the reaction Ti(CH3)Cl3* → Ti(CH2)Cl3* + H* on Si-terminated C54-TiSi2(111) precovered with 10.3 Cl per nm², 1.36 nm² cell / RPBE//rev-vdW-DF2 (remark: the surface itself rearranges; the layer rearranges into a lower form than its reference; it may split as it lands; the layer has a lower arrangement that the search missed; counts from the reactant's rearranged layer; the top may be too high, as its layer is in a higher form than the reactant's; may include a further rebuilding of the surface; the reactant is unbound in this method, so this means little) / E$_{a}$ from the adsorbed reactant 2.61 eV
gallium(III) nitride, complex formed by iron on the gallium site and fluorine on the nitrogen site, q = +2, point group Cs / DFT-r2SCAN / defect bond length d_F-Fe from a single-k-point calculation in the 72-site supercell 2.117 Å / total spin magnetic moment 5 μB
amorphous HfO$_{2}$ with 6.7 OH groups/nm², S atom (in a molecule with no bond to the surface; bonded to 3 O and C) of intact adsorbed MeSO3H, adsorbate coverage of 0.84 per nm² / PBEsol ΔSCF on r2SCAN+rVV10 geometries (remark: its lab check passed, but had no case like this; one small patch, and a learned potential made the glass; at best metastable, as a reacted form is lower) / S 2p3/2 BE (vs. E$_{vac}$ of the adsorbate-free surface, one-point calibration to experiment) 172.89 eV
gas-phase reaction e + Nb(CF$_{3}$)Cl$_{4}$ → Nb(CF$_{3}$)Cl$_{3}$⁺ + Cl + 2e with rearrangement of the fragment ion / B2GP-PLYP-D3(BJ)//ωB97X-D3(BJ) (remark: not checked against measurements) / thermodynamic threshold energy at 0 K 11.22 eV
SiHCl$_{3}$ on clean Ti(0001), coverage 0.84 per nm², reacted: split into SiH (on Ti) and 3 × Cl (on Ti), 3 Si-Cl bonds opened / rev-vdW-DF2 (remark: the same calculation in r2SCAN+rVV10 missed its lab check; the program warned about an electronic state; other products may be lower) / adsorption energy of the reacted state relative to the gas-phase molecule (negative if exothermic) -7.39 eV
monolayer SnS2 on a polar monolayer of α-In2Se3-type Al2Se3, 1×1 on 1×1 cells, the polar layer strained to fit, the polar layer's dipole away from SnS2, which lies on its sixfold side / r2SCAN+rVV10 (remark: not checked against measurements) / VBM energy at 0.17 of the Γ→M path referenced to the vacuum level above -6.679 eV / layer-projected weight of the valence band maximum (VBM) on layer 1 from the bottom 100 % / layer-projected weight of the valence band maximum (VBM) on layer 2 from the bottom 0.00 % / CBM at M vs. vacuum (top surface) -5.178 eV / layer 1 contribution to the CBM (layers counted from the bottom) 5 % / layer 2 contribution to the CBM (layers counted from the bottom) 95 %
non-crystalline In–Ga–Zn oxide with [In]:[Ga]:[Zn] = 2:1:3, O atom (bonded to 4 Zn; 3.55 Å from the defect) at an O vacancy (charge 0; the missing O was bonded to 3 In and 1 Zn; nearest metals In at 2.2 Å, In at 2.3 Å, Zn at 2.4 Å, Zn at 3.2 Å and Zn at 3.2 Å) / LAK on r2SCAN geometries (remark: such values missed their lab check; a learned potential made the glass; it may ionize in a larger cell; includes a lasting rearrangement of the glass) / nuclear quadrupole coupling constant C_Q of ¹⁷O 1.72 MHz
B-O bond-breaking reaction of water with the borosilicate glass model B(OH)$_{2}$-OSi(OH)$_{3}$ in aqueous solution, associative route in pure H₂O, 6 explicit waters in addition to the reactants / r2SCAN-D4/SMD//B3LYP-D4 (remark: this method missed its lab check) / Gibbs energy of activation at 25 °C taken as the largest increase from the reactants or any preceding minimum 33.8 kJ/mol / log10(k$_{Eyring}$/s⁻¹) per bond at 25 °C in pure water 6.9
substitutional S on the O site near the interface of amorphous HfO$_{2}$ on monolayer MoS$_{2}$, 6.0 Å into the amorphous HfO2 from interface 1, at a site bonded to 3 Hf, Fermi level at the VBM of monolayer MoS2, against orthorhombic S8 and O2 molecules / HSE06+D3(BJ) (remark: one site in one model; not checked against measurements) / ΔH$_{f}$ (q = +2) 1.11 eV / ΔH$_{f}$ (q = +1) 2.76 eV / ΔH$_{f}$ (q = 0) 3.18 eV
clean anatase TiO$_{2}$(101) surface, C atom (bonded to 2 O and C) of intact adsorbed acetic acid, adsorbate coverage of 0.86 per nm² / r2SCAN ΔSCF on r2SCAN+rVV10 geometries (remark: not checked against measurements; less sure, as electrons probably drifted into a level that the hole pulls down) / C 1s XPS chemical shift referenced to the C atom bonded to C and 2 O in the free AcOH molecule -0.36 eV / C 1s final-state shift vs. C with 2 O and one C as nearest neighbors in AcOH vapor -1.82 eV
amorphous In-Zn-O with In:Zn = 1:5, O atom (bonded to 1 In and 3 Zn; to 4 Zn without the defect; 3.56 Å from the defect) at interstitial H (charge -1; as a hydroxyl; nearest metals Zn at 2.3 Å, Zn at 2.3 Å, Zn at 2.5 Å, Zn at 2.5 Å and In at 2.6 Å) / DFT-r2SCAN (remark: not checked against measurements; a learned potential made the glass; it may ionize in a larger cell; metals trap two of the electrons, and in HSE06 such forms are almost never as stable as charge +1; without the cell's charged background, about 0.2 eV higher per unit of positive charge; with the core hole its sign may differ) / O 1s binding energy shift in the initial-state approximation, relative to the O mean in the pristine film -0.47 eV / initial-state O 1s core-level binding energy shift relative to the same atom in the defect-free structure -0.61 eV
gas-phase ligand exchange Ti(N(CH3)2)2Cl2 + SiH2Cl2 → Ti(N(CH3)2)Cl3 + SiH2ClN(CH3)2 / ωB97X-D3(BJ) / distance between the newly bonded Ti and Cl atoms in the first product 2.20 Å / first-product Mayer bond order for the newly created Ti–Cl bond 1.08 / Ti Hirshfeld charge (first product) 0.43 e / interatomic distance R(Si-N) of the newly created bond in the second product 1.70 Å / Mayer bond order of the new Si-N bond in the second product 1.21 / Hirshfeld charge on Si in the second product 0.36 e
4H-SiC(0001) with one OH on every top-layer Si atom, ordered monolayer of the aminosilane C8H21NSi (O-H* + R-SiMe2(NMe2) → O-SiMe2R* + HNMe2, R = butyl), coverage 2.44 molecules nm⁻², 1 per surface cell / r2SCAN+rVV10 on rev-vdW-DF2 geometries (remark: this kind of calculation missed its lab check; on the hexagonally stacked one of this polytype's two terraces; such changes were mostly too negative; the uncoated slab has two close forms, which differ in work function) / surface-dipole contribution to the work function change on coating (vacuum-level step, no band bending) -0.23 eV
amorphous SiO$_{2}$ with surface densities of 2.1 OSi(CH3)3 and 2.1 OH per nm², O atom (in C11H20O2; bonded to H and C; donating an H bond to O) of reacted 2,2,6,6-tetramethyl-3,5-heptanedione (enol) (turned into C12H23O2 (with CH3 from the slab, on Si)), adsorbate coverage of 0.69 per nm² / PBEsol ΔSCF on r2SCAN+rVV10 geometries (remark: its lab check passed, but had no case like this; one small patch, and a learned potential made the glass; the surface is metastable, as it has a lower form; other products may be lower) / O 1s BE (vs. E$_{vac}$ of the adsorbate-free surface, one-point calibration to experiment) 537.38 eV / O 1s core-level shift with respect to the substrate line -0.16 eV
zirconium disilicide (space group #63), manganese on the silicon site, most stable of the symmetry-inequivalent sites / PBEsol on r2SCAN geometries (remark: not checked against measurements) / Mn impurity formation energy, referenced to bulk Mn and bulk Si 1.31 eV
gallium(III) phosphide (space group #186), (10-10) surface, wurtzite-type, 20.0 Å slab model cut between layers spaced 2.22 Å apart, gallium and phosphorus in both surface layers, geometry optimized in the (1×1) cell, gallium atom lying 1.22 Å deeper than the outermost atom / DFT-r2SCAN / z − z$_{bulk}$ (z along the outward surface normal) 0.09 Å / lateral displacement relative to the bulk-terminated position 0.08 Å / Bader effective charge Q 0.89 e / closest Ga-P contact 2.356 Å